Simulation summary

With vdW-DF3-opt2, we obtain for Ge9C in R3m (remark: doubtful: it includes the strain energy of another functional's geometry) a ΔE_f of 0.3 eV atom⁻¹. With vdW-DF3-opt2, we obtain for Ca4GeTe5 in I4 (remark: doubtful: it includes the strain energy of another functional's geometry) a ΔE_f of -1.4 eV atom⁻¹. Calculations on LuSbO4 in P4/nbm with MACE-MPA-0 (machine-learned potential) yield a ΔE_f of -2.5 eV atom⁻¹. Calculations on AlGa3S4I4 in Cm with rVV10 yield a ΔE_f of -0.9 eV atom⁻¹. Calculations on TiNb3 in Fm-3m with MACE-MPA-0 (machine-learned potential) yield a ΔE_f of 0.0 eV atom⁻¹. Calculations on Mo2As2P in Cm with HSE06 yield a ΔE_f of -0.4 eV atom⁻¹. Calculations on Y3GaCu4O8 in C2/m with SevenNet-l3i5 (machine-learned potential) yield a ΔE_f of -2.1 eV atom⁻¹. With rev-vdW-DF2, we obtain for Mg2ScPd2 in P-3m1 (remark: doubtful: it includes the strain energy of another functional's geometry) a ΔE_f of -0.6 eV atom⁻¹.